bare (0001)-oriented Ru, band of the bend of CH bonded to two C and Ru (the 5th highest in wavenumber of 6 such; 7 modes per cell) at the reacting site after the step RuCp2 → C10H9Ru* + H* (RuCp2 dissociates at a C-H bond of a ring), cell covering 1.0 square nanometres by r2SCAN+rVV10 (remark: such values missed their lab check in r2SCAN+rVV10; the product may have lower forms) → harmonic band position averaged over modes with intensities as weights 825 cm-1, harmonic wavenumber with deuterium substituted for hydrogen 632 cm-1
m-HfO2, Rh_{Hf}, charge -2, spin 1/2, about C1 symmetry, nucleus: O with 3 Hf at 2.08 to 2.14 Å, 2.54 Å from the atom with the most spin by r2SCAN on HSE06 geometries → net unpaired spin inside the atomic Voronoi polyhedron 0.040 electrons
layered hexagonal (held flat) AlN with Sr on 12.5% of the cation sites and Sn on 12.5% of the cation sites, stress-free, one quasi-random Al36Sr6Sn6N48 cell by r2SCAN+rVV10 → effective coordination number of aluminum 4.3, mean bond distance of Al to its bonded neighbours 1.967 Å, effective coordination number of tin 4.7, mean bond distance of Sn to its bonded neighbours 2.106 Å, effective coordination number of strontium 4.9, mean bond distance of Sr to its bonded neighbours 2.401 Å
amorphous indium gallium zinc oxide with an atomic ratio of In:Ga:Zn = 2:3:1, O atom (bonded to 1 In, 2 Ga and 1 Zn; 3.63 Å from the defect) at an O vacancy (charge +2; the missing O was bonded to 1 In, 1 Ga and 1 Zn; nearest metals Zn at 2.3 Å, In at 2.4 Å, Ga at 2.6 Å, In at 3.0 Å and In at 3.2 Å) by HSE06 on r2SCAN geometries (remark: such values missed their lab check; a learned potential made the glass; includes a lasting rearrangement of the glass) → ¹⁷O quadrupolar coupling constant C_Q 3.89 MHz
MoOCl3(ads) on Zn-precovered Mo(110) with an Zn areal density of 14.3 × 10^14 cm⁻², 1.12 nm² of surface per periodic cell by RPBE//rev-vdW-DF2 (remark: the same calculation in rev-vdW-DF2 missed its lab check on clean surfaces) → adsorption energy ΔE_ads (exothermic negative) -0.43 eV
perovskite BaZrO3 with 2 Gd for Ba and 1 Ba vacancy in 8 formula units, lowest arrangement found, stress-free, space group Pmm2, pseudocubic axes a ≤ b ≤ c, single domain at 0 K and fixed strain by LDA (remark: not checked against measurements) → dielectric constant along c between fields of ±1 MV/cm 31.6, field-induced polarization at 1 MV/cm along the c axis 2.71 μC/cm2, energy storage density at 1 MV/cm along c 1.35 J/cm³
the gas-phase dissociation SnCl3(hfac) → SnCl2(hfac) + Cl, hfac: hexafluoroacetylacetonato by ωB97M-V//ωB97X-D3(BJ) (remark: not checked against measurements) → dissociation energy at 0 K 3.42 eV
4H-SiC, nearest-neighbor Sc_{Si}–H_{i} pair, 4H polytype, charge 0, on the Si site with 4 C at 1.88 to 1.89 Å, atom: C with 3 Si at 1.83 to 1.84 Å and 1 Sc at 2.11 Å, 2.1 Å from the defect by r2SCAN ΔSCF (remark: such values missed their lab check) → ΔE_B(C 1s) relative to the same site in the perfect lattice -0.92 eV, C 1s core-level shift with respect to the site-averaged pristine bulk value -0.95 eV, initial-state contribution to the C 1s core-level shift relative to the same site in the perfect crystal -0.85 eV, final-state relaxation contribution to the C 1s BE shift from the perfect-lattice value at the same site -0.07 eV
parallel-plate capacitor of wurtzite-type Al0.67Sc0.33N(0001) with both Mo(110) plates grounded, 8 cation planes thick, ordered alloy with zigzag chains of the rarer cation, bcc Mo strained to fit the film, single domain, with Ti in place of the metal of the electrode's first plane at its top interface, polarized toward the top interface by r2SCAN+rVV10 (remark: not checked against measurements; an interface reacted) → E_z in the film (+z along the out-of-plane polarization) -1.1 MV/cm
diffusion of the pair of substitutional Cl and a vacancy on Rh sites along the Σ5 (310)[001] symmetric tilt grain boundary in CsCl-type RhAl by RPBE (remark: not checked against measurements) → migration energy barrier in the [001] direction 1.91 eV, migration energy barrier in the [1-30] direction 4.11 eV, lowest activation energy for migration along the boundary minus that in the bulk -1.47 eV, migration barrier in the easiest direction minus the bulk's, plus the segregation energy -3.40 eV
amorphous ternary oxide containing gallium and zinc in a mole ratio of 5 to 1, Ga atom (neighbours O at 1.92, 1.96, 1.99 and 2.06 Å; H at 1.60 Å; nearest metal Ga at 2.87 Å; 1.6 Å from the defect) at interstitial H (charge -1; as H on metal; nearest metals Ga at 1.6 Å, Zn at 2.0 Å, Ga at 3.1 Å, Zn at 3.1 Å and Zn at 3.2 Å) by r2SCAN (remark: not checked against measurements; a learned potential made the glass; usually not the lowest form at this charge; includes a lasting rearrangement of the glass; without the cell's charged background, about 0.2 eV higher per unit of positive charge; with the core hole its sign may differ) → initial-state contribution to the Ga 1s binding energy shift from the average over Ga atoms in the defect-free film -0.11 eV, initial-state Ga 1s core-level shift (CLS) from the same atom's binding energy in the pristine structure -0.27 eV
short-circuited TiN(111)/Al0.67Sc0.33N(0001)/TiN(111) capacitor with a wurtzite film and Ti-terminated electrodes, 8 cation planes thick, ordered alloy with zigzag chains of the rarer cation, rock-salt TiN strained to fit the film, single domain, with 1/3 O added for each outermost cation at its top interface by r2SCAN+rVV10 (remark: not checked against measurements; the electrode is strained by up to 5.6%; an interface reacted) → E_up − E_down per unit area -0.52 J m⁻²